Computed values

Crystal  Symmetry  Theory  Result
VNiBr6  No. 148  r2SCAN+U+rVV10  density 5.03 g/cm³; energy above competing phases 129 meV/atom; states at Fermi level 0.41 per eV per atom
L10 VIr  P4/mmm  r²SCAN  shear modulus 137 GPa; Young's modulus 352 GPa
Li2O2·2H2O  No. 71  r²SCAN  magnetic moment 0.00 μB per atom
VTiLiO5  No. 39  r²SCAN  magnetic moment 0.00 μB per atom
Cs3Au3SbP  R3m  HSE06  calculated band gap 1.83 eV
FePS4  No. 11  r2SCAN+rVV10  largest atomic moment 2.73 μB; magnetisation 0.29 T; lead of parallel spins over the best other order 5 meV per magnetic atom
ZnCoGe  No. 44  r²SCAN  shear modulus 64 GPa; Young's modulus 165 GPa
LiSrFeF6  P-31c  r2SCAN+U  volume 13.5 Å³ per atom